First-principles data

[r²SCAN+rVV10] rhombohedral CdMgCa₂As₂Te (space group R3m, No. 160): V/N = 26 A^3/atom
[r²SCAN+rVV10] monoclinic MnBiO₅ (space group C2/c, No. 15): D_calc = 5.73 g cm⁻³, E_hull (compound itself excluded from the hull) = 178 meV atom⁻¹, atomization energy per atom = 4.16 eV per atom
[r2SCAN] trigonal Nb₆Ba₃Si₄O₂₆ (space group P31m, No. 157): G = 68 GPa, Young's modulus E = 163 GPa
[r2SCAN] trigonal AlPd₂Ge₂ (space group P3̄m1, No. 164): formation enthalpy = -0.3 eV per atom
[HSE06] cubic HfTe₃O₈ (space group Ia3̄, No. 206): computed direct band gap = 5.26 eV, computed Eg^SOC = 5.11 eV
[the study of adsorption in HSE06+D4 (starting from r²SCAN's structures)] delta′-Ti2N (space group I41/amd), (100) surface: ΔE_Cl* (HSE06+D4) = -3.00 eV
[r2SCAN] NiZn3 (space group Pm-3m), (110) surface, no spin: surface formation energy = 1.3 J m-2
[PBEsol] hexagonal SnZr₃HfB₂N₂(101̄1) surface (space group P6₃mc, No. 186): surface formation energy = 2.3 J m-2
[G0W0 from r²SCAN, before the exciton] cubic RuSn₇Zr₂₄O₆₄ (space group P4̄3m, No. 215): one-shot GW bandgap before subtracting the exciton binding energy = 3.60 eV
[r2SCAN] tetragonal ordered In₀.₂Al₀.₈N (space group I4̄, No. 82), H at an interstitial site (remark: may include the filling of a band): single-atom hydrogen binding energy in the host = -2.61 eV
[r²SCAN+rVV10] PrOs2 (space group Fd-3m), (100) surface: E_vac − EF = 3.5 eV
[r2SCAN] tetragonal LiNaS (space group P4/nmm, No. 129): G = 26 GPa, Young's modulus E = 64 GPa
[r2SCAN] rhombohedral Zn₂Y₃SrSi₂Sb₂ (space group R3̄m, No. 166): V/N = 25 A^3/atom
[r2SCAN] monoclinic Pt₂Si₃ (space group P2₁/c, No. 14): formation enthalpy = -0.5 eV per atom
[r2SCAN] monoclinic CdLiNaGeO₄ (space group Pc, No. 7): net spin moment = 0.0 μ_B/atom
[HSE06] triclinic InZn₁₂Cs₇Se₁₆ (space group P1, No. 1): computed band-gap energy = 3.1 eV
[r²SCAN+rVV10] triclinic Mo₃Li₂Se₃S (space group P1, No. 1): D_calc = 5.85 g cm⁻³, E_hull (compound itself excluded from the hull) = 5 meV atom⁻¹, atomization energy per atom = 4.53 eV per atom
[r²SCAN+rVV10] BiIF2 (space group P3m1): net spin moment = 0.0 μ_B/atom
[PBE0] triclinic Ba₇Ca₈CuO₃₂ (space group P1, No. 1): computed direct band gap = 3.92 eV, D_calc = 4.40 g cm⁻³, E_hull (compound itself excluded from the hull) = 76 meV atom⁻¹
[r²SCAN+rVV10] tetragonal ordered Hg₀.₅Zn₀.₅Se (space group I4̄2d, No. 122): net spin moment = 0.0 μ_B/atom
[r²SCAN+rVV10] orthorhombic Pb₄O₃I₂ (space group Pbam, No. 55): compression modulus = 18 GPa
[r²SCAN+rVV10] orthorhombic BiLuNa₂Te₄(110) surface (space group Imma, No. 74): surface formation energy = 0.4 J m-2
[r²SCAN+rVV10] orthorhombic MgCa₂Te₃ (space group Cmc2₁, No. 36): compression modulus = 44 GPa
[r²SCAN+rVV10] orthorhombic BeBiSiBO₆ (space group Pca2₁, No. 29): formation enthalpy = -2.5 eV per atom